Calculations on the reaction B-C + H2O → B-OH + H-C of one molecule with one B-C bond in amorphous SiBCN with 8% H (modelled as Si28B24N54C8H10) (at one 1.6 Å bond picked as typical, with the attacked B bonded to 2 N and 1 C, and the leaving C to 4 B at angles of 108°, 118° and 119° to the bond) with rev-vdW-DF2 on r²SCAN+rVV10 geometries (remark: not checked against measurements; the glass is a bond-switching model; this glass's gap and easiest reactions may be those of defects) yield an energy of the molecule beside the bond before it reacts (relative to the free gas and the empty glass) of -0.47 eV.